Simulation summary

Y6Ru5Rh (space group Immm) was studied in r²SCAN, where its energy of formation equals -0.4 eV/atom.

RbScTi2O6 (space group C2/c) was studied in r²SCAN, where its energy of formation equals -3.2 eV/atom.

Sc4Ag2ZnIn (space group R-3m) was studied in r²SCAN, where its energy of formation equals -0.4 eV/atom.

Within r²SCAN, Fe2PtAl (space group P4/mmm) is found to have an energy of formation of -0.5 eV/atom.

Within r2SCAN+rVV10, C₂H₇N₉O₃ (space group P1̄) is found to have an energy of formation of -0.1 eV/atom.

Within r²SCAN, TiPd8Zn2 (space group Immm) is found to have an energy of formation of -0.4 eV/atom.

Within r²SCAN, In₅Cu₂Hf₄ (space group P2/m) is found to have an energy of formation of -0.2 eV/atom.

Within r²SCAN, CaLa2Ni2Pt7 (space group R-3m) is found to have an energy of formation of -0.9 eV/atom.

SnPd₇Se₂ (space group I4/mmm) was studied in r²SCAN, where its energy of formation equals -0.3 eV/atom.

Ga₂ZrHf (space group Amm2) was studied in r²SCAN, where its energy of formation equals -0.7 eV/atom.

Fe₆ScGe₄ (space group R3̄m) was studied in r²SCAN, where its energy of formation equals -0.2 eV/atom.

CrGa₂InSe₆ (space group C2/c) was studied in r²SCAN, where its energy of formation equals -0.7 eV/atom.